Simulation summary

We ran r2SCAN+D4 on monoclinic MoO2Br2 [Cc, monoclinic] and found that its net magnetization is 0.00 Bohr magnetons per atom. When MnFe4Ga [P3m1] is calculated with r²SCAN, the net magnetization is 2.07 Bohr magnetons per atom. We ran r²SCAN on tetragonal intermetallic W2Al [I4/mcm, tetragonal] and found that its net magnetization is 0.00 Bohr magnetons per atom. We ran r²SCAN on monoclinic Ag2ZnSiO4 [Pc, monoclinic] and found that its net magnetization is 0.00 Bohr magnetons per atom. When tetragonal titanium vanadium oxide Ti2VO6 [P42/mnm, tetragonal] is calculated with r2SCAN+U+rVV10, the net magnetization is 0.00 Bohr magnetons per atom. When rhombohedral lanthanum nickel cobalt oxide La2NiCoO6 [R-3, rhombohedral] is calculated with HSE, the net magnetization is 0.30 Bohr magnetons per atom. When orthorhombic LaSbS3 [P212121, orthorhombic] is calculated with r²SCAN, the net magnetization is 0.00 Bohr magnetons per atom. When Hf4FeN2 [Cmcm] is calculated with r²SCAN (remark: the magnetic order is undecided), the net magnetization is 0.00 Bohr magnetons per atom. When CuMg3O4 [Pm-3m] is calculated with HSE, the net magnetization is 0.00 Bohr magnetons per atom. When tetragonal lanthanum chromium nitride La3Cr2N6 [I4/mmm, tetragonal] is calculated with r²SCAN, the net magnetization is 0.00 Bohr magnetons per atom. We ran r²SCAN on cubic lithium vanadium nitride Li7VN4 [P-43m, cubic] and found that its net magnetization is 0.00 Bohr magnetons per atom. We ran r²SCAN on tetragonal hafnium manganese silicide Hf2MnSi2 [P4/mbm, tetragonal] and found that its net magnetization is 0.52 Bohr magnetons per atom. When monoclinic Al72PoO71N24 [Cm, monoclinic] is calculated with r²SCAN, the net magnetization is 0.00 Bohr magnetons per atom. We ran r²SCAN on monoclinic copper zinc silicide Cu6Zn3Si [P21/m, monoclinic] and found that its net magnetization is 0.00 Bohr magnetons per atom. We ran r2SCAN+rVV10 on monoclinic yttrium carbide Y4C7 [P21/c, monoclinic] and found that its net magnetization is 0.00 Bohr magnetons per atom. We ran r²SCAN on monoclinic indium gallium bromide InGaBr4 [P2/c, monoclinic] and found that its net magnetization is 0.00 Bohr magnetons per atom. When cubic silver mercury fluoride Ag26HgF27 [Fm-3m, cubic] is calculated with HSE, the net magnetization is 0.00 Bohr magnetons per atom. We ran r2SCAN+rVV10 on La5Te4I [I4/m] and found that its net magnetization is 0.00 Bohr magnetons per atom. When Sc11Ga20WO48 [F222] is calculated with r²SCAN (remark: the magnetic order is undecided), the net magnetization is 0.01 Bohr magnetons per atom. When scheelite SrWO4 [I41/a, tetragonal] is calculated with r²SCAN, the net magnetization is 0.00 Bohr magnetons per atom. When NaYTe4 [P4/nbm] is calculated with r2SCAN+rVV10, the net magnetization is 0.00 Bohr magnetons per atom. When tetragonal intermetallic Nb3Ag2 [I4/mmm, tetragonal] is calculated with r2SCAN+rVV10, the net magnetization is 0.00 Bohr magnetons per atom. We ran r²SCAN on monoclinic magnesium cadmium zinc oxide MgCdZn2O4 [Pm, monoclinic] and found that its net magnetization is 0.00 Bohr magnetons per atom. We ran HSE on cubic intermetallic Pr7ZrNi8Bi8 [F-43m, cubic] (remark: 4f moments left out) and found that its net magnetization is 0.00 Bohr magnetons per atom. We ran r²SCAN on tetragonal Sr3O(CO4) [I4/mcm, tetragonal] and found that its net magnetization is 0.00 Bohr magnetons per atom. When hexagonal CsCd(NO3)Br2 [P63/mmc, hexagonal] is calculated with r2SCAN+rVV10, the net magnetization is 0.00 Bohr magnetons per atom. When orthorhombic intermetallic Ho2Pd2Pb [Cmmm, orthorhombic] is calculated with r²SCAN (remark: 4f moments left out), the net magnetization is 0.00 Bohr magnetons per atom. When Sr2P2Se6 [P21/c] is calculated with r²SCAN, the net magnetization is 0.00 Bohr magnetons per atom. We ran r²SCAN on tetragonal samarium cobalt boride SmCo4B4 [P42/n, tetragonal] (remark: 4f moments left out; the magnetic order is undecided) and found that its net magnetization is 0.00 Bohr magnetons per atom. When TiPtSi [Pnma] is calculated with BEEF-vdW, the net magnetization is 0.00 Bohr magnetons per atom. When rhombohedral intermetallic HfTi3Ru4 [R-3m, rhombohedral] is calculated with r²SCAN, the net magnetization is 0.00 Bohr magnetons per atom. We ran r²SCAN on tetragonal intermetallic Sc8OsIn23 [P4/mmm, tetragonal] and found that its net magnetization is 0.00 Bohr magnetons per atom.